First-principles data

BaLi2GeSSe3 (P1) was studied in SevenNet-l3i5+D3(BJ) (machine-learned potential) (remark: without LO-TO splitting), where its ω_max(Γ) equals 363 cm⁻¹.
YSc₅AlN₇ (#160) was studied in SevenNet-l3i5 (machine-learned potential) (remark: without LO-TO splitting), where its ω_max(Γ) equals 713 cm⁻¹.
Cr₈Al (#139) was studied in PET-OMat-S (machine-learned potential) (remark: without LO-TO splitting), where its ω_max(Γ) equals 378 cm⁻¹.
BePb₃S₄ (#121) was studied in GGA-PBEsol (remark: without LO-TO splitting), where its ω_max(Γ) equals 432 cm⁻¹.
Within PET-OMAD-S (machine-learned potential), K₂YBiS₄ (#10) (remark: without LO-TO splitting) is found to have an ω_max(Γ) of 258 cm⁻¹.
Within GGA-PBEsol, CaLaNi2Pb2 (P-3m1) (remark: without LO-TO splitting) is found to have an ω_max(Γ) of 199 cm⁻¹.
Al₂H₂FBr₃ (#156) was studied in PET-MAD-S 1.6+D3(BJ) (machine-learned potential) (remark: without LO-TO splitting), where its ω_max(Γ) equals 1178 cm⁻¹.
Within GGA-PBEsol, Sr₂AuO₂I (#166) (remark: without LO-TO splitting) is found to have an ω_max(Γ) of 591 cm⁻¹.
Within r²SCAN, Ge₂CdBi₂ (#139) (remark: without LO-TO splitting) is found to have an ω_max(Γ) of 157 cm⁻¹.
Within PET-MAD-S 1.6 (machine-learned potential), CsRbH2 (P4/mmm) (remark: without LO-TO splitting) is found to have an ω_max(Γ) of 762 cm⁻¹.
YInPbCl₆ (#149) was studied in SevenNet-0 (machine-learned potential) (remark: without LO-TO splitting), where its ω_max(Γ) equals 235 cm⁻¹.
LaIn₃ (#221) (fixed CaIn₃ cell) was studied in GGA-PBEsol (remark: without LO-TO splitting), where its ω_max(Γ) equals 158 cm⁻¹.
Within r²SCAN, LuInCr₂O₈ (#164) (remark: without LO-TO splitting) is found to have an ω_max(Γ) of 1030 cm⁻¹.
Within GGA-PBEsol, K₄Te₃Se (#6) (remark: without LO-TO splitting) is found to have an ω_max(Γ) of 174 cm⁻¹.
Within GGA-PBEsol, CaNiCoC₂ (#119) (remark: without LO-TO splitting) is found to have an ω_max(Γ) of 587 cm⁻¹.
Within SevenNet-l3i5 (machine-learned potential), Au3SO4F (P-43m) (remark: without LO-TO splitting) is found to have an ω_max(Γ) of 896 cm⁻¹.
Within GGA-PBEsol, Cu₄AgAl₅ (#123) (remark: without LO-TO splitting) is found to have an ω_max(Γ) of 281 cm⁻¹.
Within rVV10, PbFe4As10O22 (P-1) (+1% biaxial strain in the (001) plane, other dimensions held) (remark: not the ground state; without LO-TO splitting) is found to have an ω_max(Γ) of 724 cm⁻¹.
Within MACE-MPA-0 (machine-learned potential), LaYLu₂O₆ (#123) (remark: without LO-TO splitting) is found to have an ω_max(Γ) of 787 cm⁻¹.
Within LDA, Ir₄N (#221) (remark: without LO-TO splitting) is found to have an ω_max(Γ) of 268 cm⁻¹.
Within MACE-MPA-0 (machine-learned potential), YTaN₂O (#69) (remark: without LO-TO splitting) is found to have an ω_max(Γ) of 926 cm⁻¹.
Sr₃MgZr₄O₁₂ (#111) was studied in rigid-ion Morse (force field) (remark: without LO-TO splitting), where its ω_max(Γ) equals 957 cm⁻¹.
Ag₃InSnBi (#146) was studied in PET-OMAD-S (machine-learned potential) (remark: without LO-TO splitting), where its ω_max(Γ) equals 206 cm⁻¹.
Ni3Ag (Pmm2) was studied in GGA-PBEsol (remark: without LO-TO splitting), where its ω_max(Γ) equals 277 cm⁻¹.
C₄H₁₀Cl₂N₆O₄Zn (#14) (pressurized to 8 GPa) was studied in r²SCAN (remark: without LO-TO splitting), where its ω_max(Γ) equals 3572 cm⁻¹.
Within PET-OMAD-S+D3(BJ) (machine-learned potential), Ba4PTe2Br (I4/mmm) (remark: without LO-TO splitting) is found to have an ω_max(Γ) of 217 cm⁻¹.
Within SevenNet-l3i5 (machine-learned potential), PdAu2F5 (C2/m) (remark: doubtful: it relaxed to a cell whose proportions differ from the given one's by over 8%; without LO-TO splitting) is found to have an ω_max(Γ) of 437 cm⁻¹.
Within PET-OMAD-S+D3(BJ) (machine-learned potential), AgSbS16F6 (C2/c) (remark: without LO-TO splitting) is found to have an ω_max(Γ) of 620 cm⁻¹.
Within MACE-MPA-0 (machine-learned potential), Co₂Pd₇ (#162) (remark: without LO-TO splitting) is found to have an ω_max(Γ) of 214 cm⁻¹.
CrRh₂S₄ (#227) was studied in PET-OMat-S (machine-learned potential) (remark: without LO-TO splitting), where its ω_max(Γ) equals 362 cm⁻¹.
Sn₂TeS₆ (#162) was studied in MACE-MPA-0+D3(BJ) (machine-learned potential) (remark: without LO-TO splitting), where its ω_max(Γ) equals 328 cm⁻¹.
Ru₂CuAl (#10) was studied in MACE-MPA-0 (machine-learned potential) (remark: without LO-TO splitting), where its ω_max(Γ) equals 300 cm⁻¹.